DFT results

When zinc-doped GaSb containing 20 mol% GaAs, with a dopant concentration of 10^15.3 cm⁻³, grown at 550 °C and anion share 0.42 is calculated with VASP (PBEsol), the log₁₀(p/cm⁻³) is 18.58, the acceptor level EA is 0.0126 eV, the log10(compensating charge concentration [cm^-3]) is 12.42 and the supersaturation in energy terms is -1.26 eV.

When BAs with 10^18.1 beryllium dopant atoms per cubic centimetre, synthesized at 900 °C with the anion share set to 1 is calculated with VASP (PBEsol with hybrid band edges), the log₁₀(p/cm⁻³) is 17.94, the acceptor level EA is 0.0474 eV and the supersaturation in energy terms is -0.530 eV.

When beryllium-doped GaAs containing 40 mol% GaP, with a dopant concentration of 10^17.9 cm⁻³, grown at 600 °C and anion share 0.4 is calculated with our DFT code (r²SCAN), the log₁₀(p/cm⁻³) is 17.83 and the supersaturation in energy terms is -0.720 eV.

When WS2, doped with 10^20.6 cm⁻³ Nb, grown at 675 °C with anion share 0.7 is calculated with our DFT code (r²SCAN), the log₁₀(p/cm⁻³) is 20.60 and the supersaturation in energy terms is 0.0604 eV.

When GaAs, doped with 10^17.05 cm⁻³ Zn, grown at 800 °C with anion share 0.7 is calculated with VASP (PBEsol), the log₁₀(p/cm⁻³) is 17.05, the log10(compensating charge concentration [cm^-3]) is 14.54, the log₁₀ of the solubility C_sol in cm⁻³ is 20.78 and the supersaturation in energy terms is -1.38 eV.

We ran VASP (PBEsol with hybrid band edges) on ZnTe, doped with 10^20.5 cm⁻³ Cu, grown at 1000 °C with anion share 1 and found that its log₁₀(p/cm⁻³) is 19.81, its log10(compensating charge concentration [cm^-3]) is 19.63, its log₁₀ of the solubility C_sol in cm⁻³ is 20.00 and its supersaturation in energy terms is 0.113 eV.

We ran VASP (PBEsol with hybrid band edges) on SnSe with 10^16 potassium dopant atoms per cubic centimetre, synthesized at 400 °C with the anion share set to 1 and found that its log₁₀(p/cm⁻³) is 18.57, its log10(compensating charge concentration [cm^-3]) is 12.61 and its supersaturation in energy terms is -0.437 eV.

When a 4H-SiC crystal grown in hydrogen (10^−1 bar, 2200 °C, anion share 1) with Al incorporated at 10^20.7 cm⁻³ is calculated with VASP (PBEsol) (remark: hydrogen from H2 or its compound with the anion, whichever gives it the lower chemical potential), the log₁₀(p/cm⁻³) is 20.70, the acceptor level EA is 0.160 eV and the supersaturation in energy terms is -0.00407 eV.